Boltzmann equation in r2SCAN predicts that CaMg3SiN4 (I41/a) has a ratio of coherence conductivity κ_c to total lattice thermal conductivity κ_L at room temperature (BTE with the r2SCAN functional) of 21.74 %, a highest-to-lowest directional ratio of lattice thermal conductivity κ_l at room temperature obtained by solving the BTE with r2SCAN force constants of 1.11, a minimum over directions of the r2SCAN lattice thermal conductivity (LTC) at room temperature of 4.40 W/(m K), an average phonon linewidth-to-frequency ratio at room temperature from the Boltzmann transport equation with r2SCAN of 1.48 % and an isotropic average of the lattice thermal conductivity tensor at room temperature (Boltzmann transport, r2SCAN meta-GGA) of 4.73 W/(m K).